Simulation summary

crystal & space group & system & functional & remark & energy of substitution [eV] \\
\hline
HfWSi & Pnma, orthorhombic & chromium-on-tungsten substitution (Cr_{W}), 1/8 substitution & GAM & doubtful: it includes the strain energy of another functional's geometry & 0.22 \\
Ta2Si (ditantalum silicide) & I4/mcm, tetragonal & vanadium-on-silicon substitution, 1/8 substitution & optB88-vdW & doubtful: it includes the strain energy of another functional's geometry & 1.69 \\
SrAg2SnS3Se & P1 & In substituting for Sn, 1 in 4 & r2SCAN+D3(BJ)-ATM & doubtful: it includes the strain energy of another functional's geometry & -0.45 \\
KNa2LaCl6 & R3, rhombohedral & lead-on-sodium substitution (Pb_{Na}) (site 1 of 2), 1/6 substitution & r²SCAN & - & 3.52 \\
InSbSe & Cm, monoclinic & bismuth-on-selenium substitution (Bi_{Se}) (site 2 of 2), 1/12 substitution & PBEsol+D3(BJ) & doubtful: it includes the strain energy of another functional's geometry & 1.96 \\
Cu3Au-type TiPt3 & - & molybdenum-on-platinum substitution (Mo_{Pt}), 1/24 substitution & r²SCAN & doubtful & 0.84 \\
Hg5ZnTe6 & P3m1, trigonal & indium-on-mercury substitution (In_{Hg}) (site 3 of 5), 1/15 substitution & r2SCAN+SOC & doubtful & 0.02 \\
ZrNi2Si2 & I4/mmm, tetragonal & manganese-on-nickel substitution (Mn_{Ni}), 1/10 substitution & MACE-MPA-0 (machine-learned potential) & - & 0.68 \\
NiCuSn2 & P-3m1, trigonal & lead-on-tin substitution (Pb_{Sn}), 1/18 substitution & BLYP & doubtful: it includes the strain energy of another functional's geometry & 0.33 \\
YCoGe & P4/nmm & Zr substituting for Y, 1 in 8 & HSE06 & - & 0.26 \\
ZnB4O7 & Cmcm & Al substituting for B (site 1 of 2), 1 in 16 & r²SCAN & doubtful: two programs disagree under PBEsol & -1.24 \\
AgAlGeSe4 & I-4, tetragonal & bromine-on-selenium substitution (Br_{Se}), 1/20 substitution & r²SCAN & - & 0.37 \\